Calculated properties

According to r2SCAN meta-GGA, hexagonal MoCrGaC [P63mc] has a per-atom electron population of the occupied Mo(4d) states of 5.1, a normalized first moment of the occupied Mo 4d projected density of states about EF of -3.26 eV, a per-atom electron population of the occupied Cr(3d) states of 5.0, a normalized first moment of the occupied Cr 3d projected density of states about EF of -2.43 eV, a per-atom electron population of the occupied Ga(4s) states of 1.1 and a normalized first moment of the occupied Ga 4s projected density of states about EF of -6.47 eV.

At the r2SCAN meta-GGA level, orthorhombic Ca2Pd3In5 [Cmc21] shows a per-atom electron population of the occupied Pd(4d) states of 9.4, a normalized first moment of the occupied Pd 4d projected density of states about EF of -3.16 eV, a per-atom electron population of the occupied In(5s) states of 1.2, a normalized first moment of the occupied In 5s projected density of states about EF of -5.56 eV, a per-atom electron population of the occupied In(5p) states of 2.2 and a normalized first moment of the occupied In 5p projected density of states about EF of -2.73 eV.

According to r2SCAN meta-GGA, tetragonal YNiGa6 [P4/mmm] has a per-atom electron population of the occupied Y(4d) states of 2.0, a normalized first moment of the occupied Y 4d projected density of states about EF of -2.86 eV, a per-atom electron population of the occupied Ni(3d) states of 8.9, a normalized first moment of the occupied Ni 3d projected density of states about EF of -2.44 eV, a per-atom electron population of the occupied Ga(4s) states of 1.0 and a normalized first moment of the occupied Ga 4s projected density of states about EF of -7.28 eV.

At the r2SCAN meta-GGA level, hexagonal ScHf3Ti2 [P-62m] shows a per-atom electron population of the occupied Sc(3d) states of 1.9, a normalized first moment of the occupied Sc 3d projected density of states about EF of -1.29 eV, a per-atom electron population of the occupied Hf(5d) states of 3.2, a normalized first moment of the occupied Hf 5d projected density of states about EF of -1.52 eV, a per-atom electron population of the occupied Ti(3d) states of 2.8 and a normalized first moment of the occupied Ti 3d projected density of states about EF of -1.11 eV.

According to r2SCAN meta-GGA, cubic Ag2CrO4 [Fd-3m] has a per-atom electron population of the occupied Ag(4d) states of 9.8, an Ag 4d-band center vs. VBM (occupied states) of -2.06 eV, a per-atom electron population of the occupied Cr(3d) states of 3.9, a Cr 3d-band center vs. VBM (occupied states) of -4.58 eV, a per-atom electron population of the occupied O(2p) states of 4.8 and an O 2p-band center vs. VBM (occupied states) of -3.58 eV.

At the r2SCAN+rVV10 level, triclinic C9H10N4O2 [P-1] shows a per-atom electron population of the occupied C(2p) states of 2.7, a C 2p-band center vs. VBM (occupied states) of -4.95 eV, a per-atom electron population of the occupied H(1s) states of 0.7, a H 1s-band center vs. VBM (occupied states) of -5.12 eV, a per-atom electron population of the occupied O(2p) states of 4.4 and an O 2p-band center vs. VBM (occupied states) of -3.46 eV.

According to r2SCAN+rVV10, NbSe3 [Cmcm] has a per-atom electron population of the occupied Nb(4d) states of 4.0, a per-atom electron population of the occupied Se(4p) states of 4.2 and a normalized first moment of the occupied Se 4p projected density of states about EF of -3.96 eV.

According to r2SCAN+rVV10, K2AgAsBr6 [R-3] has a per-atom electron population of the occupied As(4p) states of 2.4, a per-atom electron population of the occupied Br(4p) states of 5.5 and a Br 4p-band center vs. VBM (occupied states) of -2.49 eV.

According to r2SCAN+rVV10, triclinic C18H12Cl2N2O4 [P-1] has a per-atom electron population of the occupied N(2p) states of 3.0, a N 2p-band center vs. VBM (occupied states) of -7.08 eV, a per-atom electron population of the occupied Cl(3p) states of 5.1 and a Cl 3p-band center vs. VBM (occupied states) of -3.75 eV.

At the r2SCAN+U level, monoclinic Cu2MnO5 [C2/m] shows a per-atom electron population of the occupied Cu(3d) states of 9.2, a Cu 3d-band center vs. VBM (occupied states) of -3.59 eV, a per-atom electron population of the occupied Mn(3d) states of 4.8, a Mn 3d-band center vs. VBM (occupied states) of -4.97 eV, a per-atom electron population of the occupied O(2p) states of 4.9 and an O 2p-band center vs. VBM (occupied states) of -3.60 eV.

At the r2SCAN meta-GGA level, tetragonal YbFeRhGe2 [I-4m2] shows a per-atom electron population of the occupied Yb(5d) states of 1.9, a normalized first moment of the occupied Yb 5d projected density of states about EF of -4.21 eV, a per-atom electron population of the occupied Yb(4f) states of 13.7, a normalized first moment of the occupied Yb 4f projected density of states about EF of -0.31 eV, a per-atom electron population of the occupied Fe(3d) states of 6.7 and a normalized first moment of the occupied Fe 3d projected density of states about EF of -2.92 eV.

According to r2SCAN meta-GGA, CsSbF6 [R-3m] has a per-atom electron population of the occupied F(2p) states of 5.6 and a F 2p-band center vs. VBM (occupied states) of -1.26 eV.

At the r2SCAN+rVV10 level, C12H32O22Yb2 [P-1] shows a per-atom electron population of the occupied Yb(5d) states of 1.1, an Yb 5d-band center vs. VBM (occupied states) of -3.80 eV, a per-atom electron population of the occupied Yb(4f) states of 13, an Yb 4f-band center vs. VBM (occupied states) of -1.23 eV, a per-atom electron population of the occupied H(1s) states of 0.5 and a H 1s-band center vs. VBM (occupied states) of -5.54 eV.

At the r2SCAN meta-GGA level, orthorhombic Ba5HfN4F2 [Amm2] shows a per-atom electron population of the occupied Ba(5p) states of 5.9, a Ba 5p-band center vs. VBM (occupied states) of -12.81 eV, a per-atom electron population of the occupied Hf(5d) states of 2.5, a Hf 5d-band center vs. VBM (occupied states) of -1.94 eV, a per-atom electron population of the occupied N(2p) states of 4.5 and a N 2p-band center vs. VBM (occupied states) of -1.25 eV.

At the r2SCAN meta-GGA level, MgZrTeO6 [P-31c] shows a per-atom electron population of the occupied Zr(4d) states of 1.7, a Zr 4d-band center vs. VBM (occupied states) of -3.08 eV, a per-atom electron population of the occupied Te(5s) states of 0.7, a Te 5s-band center vs. VBM (occupied states) of -9.03 eV, a per-atom electron population of the occupied Te(5p) states of 1.2 and a Te 5p-band center vs. VBM (occupied states) of -5.21 eV.

According to r2SCAN meta-GGA, orthorhombic SrCoIn4 [Pmma] has a per-atom electron population of the occupied Co(3d) states of 8.0, a normalized first moment of the occupied Co 3d projected density of states about EF of -1.37 eV, a per-atom electron population of the occupied In(5s) states of 1.2, a normalized first moment of the occupied In 5s projected density of states about EF of -5.40 eV, a per-atom electron population of the occupied In(5p) states of 2.2 and a normalized first moment of the occupied In 5p projected density of states about EF of -2.91 eV.

According to r2SCAN meta-GGA, La3Cd2Sb3O14 [R-3m] has a per-atom electron population of the occupied Sb(5s) states of 0.7, a Sb 5s-band center vs. VBM (occupied states) of -7.88 eV, a per-atom electron population of the occupied Sb(5p) states of 1.1, a Sb 5p-band center vs. VBM (occupied states) of -4.48 eV, a per-atom electron population of the occupied O(2p) states of 5.0 and an O 2p-band center vs. VBM (occupied states) of -2.06 eV.

According to r2SCAN+U+rVV10, monoclinic NH4FePO4·H2O [Pc] has a per-atom electron population of the occupied P(3p) states of 1.1, a P 3p-band center vs. VBM (occupied states) of -6.63 eV, a per-atom electron population of the occupied O(2p) states of 5.1 and an O 2p-band center vs. VBM (occupied states) of -4.76 eV.

At the r2SCAN meta-GGA level, HfTi2Al3 [Cmmm] shows a per-atom electron population of the occupied Hf(5d) states of 3.4, a normalized first moment of the occupied Hf 5d projected density of states about EF of -1.99 eV, a per-atom electron population of the occupied Ti(3d) states of 2.9, a normalized first moment of the occupied Ti 3d projected density of states about EF of -1.53 eV, a per-atom electron population of the occupied Al(3p) states of 2.4 and a normalized first moment of the occupied Al 3p projected density of states about EF of -3.04 eV.

At the r2SCAN meta-GGA level, tetragonal WBe12 [I4/mmm] shows a per-atom electron population of the occupied W(5d) states of 4.9 and a normalized first moment of the occupied W 5d projected density of states about EF of -2.92 eV.

According to r2SCAN meta-GGA, rhombohedral K2AgAl3F12 [R-3m] has a per-atom electron population of the occupied F(2p) states of 5.7 and a F 2p-band center vs. VBM (occupied states) of -4.45 eV.

According to r2SCAN meta-GGA, La2Pt3AuAs4 [P-4m2] has a per-atom electron population of the occupied Au(5d) states of 9.4, a normalized first moment of the occupied Au 5d projected density of states about EF of -5.29 eV, a per-atom electron population of the occupied As(4s) states of 1.6, a normalized first moment of the occupied As 4s projected density of states about EF of -11.80 eV, a per-atom electron population of the occupied As(4p) states of 3.5 and a normalized first moment of the occupied As 4p projected density of states about EF of -4.45 eV.

According to r2SCAN meta-GGA, D019 YMg3 [P63/mmc] has a per-atom electron population of the occupied Y(4d) states of 2.9 and a normalized first moment of the occupied Y 4d projected density of states about EF of -1.07 eV.

At the r2SCAN meta-GGA level, orthorhombic V2PdPt [Cmmm] shows a per-atom electron population of the occupied V(3d) states of 3.8, a normalized first moment of the occupied V 3d projected density of states about EF of -1.77 eV, a per-atom electron population of the occupied Pd(4d) states of 9.2, a normalized first moment of the occupied Pd 4d projected density of states about EF of -3.94 eV, a per-atom electron population of the occupied Pt(5d) states of 8.9 and a normalized first moment of the occupied Pt 5d projected density of states about EF of -4.27 eV.

According to r2SCAN meta-GGA, Cu3AuS2 [P1] has a per-atom electron population of the occupied Cu(3d) states of 9.7, a Cu 3d-band center vs. VBM (occupied states) of -2.46 eV, a per-atom electron population of the occupied Au(5d) states of 9.6, an Au 5d-band center vs. VBM (occupied states) of -4.39 eV, a per-atom electron population of the occupied S(3p) states of 4.9 and a S 3p-band center vs. VBM (occupied states) of -4.82 eV.

According to r2SCAN meta-GGA, hexagonal La2B3Cl [P-6m2] has a per-atom electron population of the occupied La(5d) states of 2.0, a normalized first moment of the occupied La 5d projected density of states about EF of -3.15 eV, a per-atom electron population of the occupied La(4f) states of 0.2, a normalized first moment of the occupied La 4f projected density of states about EF of -2.70 eV, a per-atom electron population of the occupied B(2p) states of 2.3 and a normalized first moment of the occupied B 2p projected density of states about EF of -4.19 eV.

At the r2SCAN meta-GGA level, tetragonal antiperovskite Cr3AsN shows a per-atom electron population of the occupied Cr(3d) states of 4.9, a normalized first moment of the occupied Cr 3d projected density of states about EF of -2.19 eV, a per-atom electron population of the occupied As(4s) states of 1.5, a normalized first moment of the occupied As 4s projected density of states about EF of -12.33 eV, a per-atom electron population of the occupied As(4p) states of 3.7 and a normalized first moment of the occupied As 4p projected density of states about EF of -4.54 eV.

At the r2SCAN+rVV10 level, Mg(NO3)2·2H2O [P21/c] shows a per-atom electron population of the occupied N(2p) states of 1.8, a N 2p-band center vs. VBM (occupied states) of -7.61 eV, a per-atom electron population of the occupied H(1s) states of 0.3, a H 1s-band center vs. VBM (occupied states) of -6.63 eV, a per-atom electron population of the occupied O(2p) states of 4.7 and an O 2p-band center vs. VBM (occupied states) of -3.19 eV.

At the r2SCAN meta-GGA level, orthorhombic Mg5TiZn6 [Cmmm] shows a per-atom electron population of the occupied Ti(3d) states of 3.5, a normalized first moment of the occupied Ti 3d projected density of states about EF of -1.36 eV, a per-atom electron population of the occupied Zn(3d) states of 10 and a normalized first moment of the occupied Zn 3d projected density of states about EF of -7.61 eV.

According to r2SCAN meta-GGA, tetragonal Hf2MoRu5B2 [P4/mbm] has a per-atom electron population of the occupied Hf(5d) states of 2.8, a normalized first moment of the occupied Hf 5d projected density of states about EF of -3.07 eV, a per-atom electron population of the occupied Mo(4d) states of 5.0, a normalized first moment of the occupied Mo 4d projected density of states about EF of -3.53 eV, a per-atom electron population of the occupied Ru(4d) states of 7.2 and a normalized first moment of the occupied Ru 4d projected density of states about EF of -3.17 eV.

According to r2SCAN meta-GGA, monoclinic Ca3Pd7Si4 [C2/m] has a per-atom electron population of the occupied Pd(4d) states of 9.4, a normalized first moment of the occupied Pd 4d projected density of states about EF of -3.60 eV, a per-atom electron population of the occupied Si(3p) states of 3.1 and a normalized first moment of the occupied Si 3p projected density of states about EF of -3.41 eV.

According to r2SCAN meta-GGA, orthorhombic ScTaCo2Bi2 [Pmn21] has a per-atom electron population of the occupied Bi(6s) states of 1.6, a Bi 6s-band center vs. VBM (occupied states) of -11.65 eV, a per-atom electron population of the occupied Bi(6p) states of 3.7 and a Bi 6p-band center vs. VBM (occupied states) of -3.55 eV.